DFT results

Formula	Case	Theory	Remark	Result
hydrogenated amorphous silicon, with 10% H (modelled as H12Si108)	reaction Si-Si + HCl → Si-Cl + H-Si of one molecule with one Si-Si bond, at one 2.29 Å bond picked for a low transition state, with the attacked Si bonded to 4 Si, and the leaving Si to 4 Si at angles of 62°, 111° and 138° to the bond	transition-state theory on r2SCAN+rVV10	not checked against measurements; a learned potential made the glass; may be several orders of magnitude too high; the attacked bond doesn't fully break; no tunnelling or back reaction	common logarithm of the rate constant in s⁻¹ at T = 25 °C, given a molecule neighboring the bond 12.1
F diffusion in Rh toward the stepped (211) surface	θ_F = 1.4 nm⁻², IS: lowest subsurface minimum at depth ≤ 2.15 Å, FS: lowest on-surface minimum	rev-vdW-DF2 + harmonic transition-state theory	not checked against measurements; a host atom moved far off its site; the saddle leads to a state with a displaced host atom; almost no barrier, so only a formal rate	log10 k (k in s⁻¹) at 200 °C 12.6; log10 k (k in s⁻¹) at 300 °C 12.6; log10 k (k in s⁻¹) at 400 °C 12.7
inward migration of phosphorus at the Si/Ti-terminated (210) surface of TiSi	axes b < c < a, 1.0 P atoms/nm², from its most stable site on the surface to that up to 2.15 Å deep	RPBE + harmonic transition-state theory on rescaled rev-vdW-DF2 geometries and vibrations	not checked against measurements; a lower route may have been missed; the saddle leads to a state with a displaced host atom	log10 k (k in s⁻¹) at 200 °C -18.5; log10 k (k in s⁻¹) at 300 °C -13.1; log10 k (k in s⁻¹) at 400 °C -9.3
inward diffusion of F at the Ni/Si-terminated NiSi(010) surface	axes b < a < c, 1.7 F atoms/nm², from its most stable site on the surface to that up to 2.15 Å deep	r2SCAN+rVV10 + harmonic transition-state theory on rescaled rev-vdW-DF2 geometries and vibrations	not checked against measurements; rough, as the saddle is mainly a motion of other atoms; the saddle leads to a state with a displaced host atom	log10 k (k in s⁻¹) at 200 °C -31.0; log10 k (k in s⁻¹) at 300 °C -23.4; log10 k (k in s⁻¹) at 400 °C -18.1